{"compound": "Ga2TeSe", "system": "sheet, two layers, parallel, Se over a hollow", "method": "HSE06@PBE", "theoretical smallest direct gap [eV]": 1.581}
{"compound": "SnBiSbTe4", "system": "sheet", "method": "r2SCAN meta-GGA", "remark": "doubtful: it includes the strain energy of another functional's geometry", "energy of formation [eV/atom]": -0.21}
{"compound": "SnSiO₄", "space_group": "F-43m", "method": "DFT (PBEsol)", "Poisson's ratio (Hill average)": 0.405, "longitudinal speed of sound in a polycrystal [km/s]": 7.305, "transverse speed of sound in a polycrystal [km/s]": 2.920, "elastic Debye temperature [K]": 349.3}
{"compound": "PdPtGe₂", "space_group": "Pmc2₁", "method": "DFT (PBEsol)", "energy of formation [eV/atom]": -0.51}
{"compound": "NiC", "space_group": "Cmcm", "method": "rSCAN", "remark": "doubtful: it includes the strain energy of another functional's geometry", "energy of formation [eV/atom]": 0.60}
{"compound": "PdIrCo4Pt2", "space_group": "P2/c", "system": "2 + 2 superlattice", "method": "SevenNet-0 (machine-learned potential)", "energy of formation [eV/atom]": 0.01}
{"compound": "HgPbMg₂Se₄", "space_group": "P3m1", "system": "m/n superlattice, m = 1, n = 1", "method": "MS2", "mean electron mass [m_e]": 0.15}
{"compound": "InGaS₂", "system": "two-dimensional crystal, bilayer, parallel stacking, S over S", "method": "PET-OMat-S+D3(BJ) (machine-learned potential)", "binding energy of the two layers [J/m²]": 0.184}
{"compound": "MnFeS₂O₈", "space_group": "Amm2", "system": "m/n superlattice, m = 2, n = 2", "method": "DFT (PBE)", "volume [Å³/atom]": 12.3}
{"compound": "Mg₂Cu₂SnSb", "space_group": "P-4m2", "system": "m/n superlattice, m = 1, n = 1", "method": "r2SCAN meta-GGA", "energy of formation [eV/atom]": -0.27}
{"compound": "GaTe", "system": "two-dimensional crystal, bilayer, 180° twist, Te on top of Ga", "method": "r2SCAN meta-GGA", "ionization energy [eV]": 5.12}
{"compound": "CdI₂", "system": "two-dimensional crystal, parallel-stacked bilayer with I directly above non-interfacial I", "method": "DFT-LDA", "binding energy of the two layers [J/m²]": 0.156}